Crystal & System & Theory & Remark & Result \\
\hline
SiMe3F adsorbed on Si(111), with one H on each top Si atom & intact molecule, surface coverage 0.87 nm^-2 & r2SCAN+rVV10 & - & shortest nonbonded distance from adsorbate H to surface H 2.46 Å \\
BuPO3H2 adsorbed on Si0.5Ge0.5(100)-(2×1), with one H on each dimer atom & intact molecule, surface coverage 0.41 nm^-2 & r2SCAN+rVV10 & one random arrangement of the alloy; at best metastable, as a reacted form is lower in r2SCAN+rVV10 & shortest nonbonded distance from adsorbate H to surface H 1.69 Å; largest change in P-O bond length on adsorption -0.013 Å \\
Mo(C6H6)2 adsorbed on TiN(111), with a full layer of NH in the places of the next N & coverage 1.08 per nm², intact & r2SCAN+rVV10 & an idealized termination & shortest nonbonded distance from adsorbate H to surface H 1.95 Å \\
(benzene)(1,3-cyclohexadiene)ruthenium adsorbed on α-cristobalite SiO2(101) with 2.4 OSiMe3 and 2.4 OH per nm² & intact molecule, surface coverage 0.61 nm^-2 & r2SCAN+rVV10 & one of several forms of this termination & shortest nonbonded distance from adsorbate H to surface H 2.16 Å; largest change in Ru-C bond length on adsorption -0.033 Å; largest change in C-C bond length on adsorption -0.014 Å \\
HCl on H-terminated 4H-SiC(000-1), all top-layer C dangling bonds capped by H & intact molecule, surface coverage 1.02 nm^-2 & r2SCAN+rVV10 & - & shortest nonbonded distance from adsorbate H to surface H 2.13 Å; largest change in Cl-H bond length on adsorption 0.008 Å \\
SiH3(NiPr2) adsorbed on θ-TaN(0001) terminated by a complete layer of NH at the sites of the next N & intact molecule, surface coverage 1.12 nm^-2 & r2SCAN+rVV10 & an idealized termination & shortest nonbonded distance from adsorbate H to surface H 2.08 Å; largest change in Si-H bond length on adsorption -0.011 Å \\
SiHMe3 adsorbed on β-Si3N4(0001) with 6.0 OH and 6.0 NH per nm² & intact molecule, surface coverage 0.67 nm^-2 & r2SCAN+rVV10 & the surface is metastable, as it has a lower form & shortest nonbonded distance from adsorbate H to surface H 2.13 Å \\
Zr(NEt2)4 adsorbed on hydroxylated α-Al2O3(0001), with 15.3 bridging OH per nm² & intact molecule, surface coverage 0.73 nm^-2 & r2SCAN+rVV10 & - & shortest nonbonded distance from adsorbate H to surface H 2.01 Å; largest change in Zr-N bond length on adsorption 0.034 Å; largest change in C-H bond length on adsorption 0.017 Å; largest change in C-N bond length on adsorption 0.012 Å \\
tricarbonyl(2,3-dimethylbutadiene)ruthenium adsorbed on diamond(100)-(2×1), with one H on each dimer atom & intact molecule, surface coverage 0.99 nm^-2 & r2SCAN+rVV10 & - & shortest nonbonded distance from adsorbate H to surface H 2.03 Å \\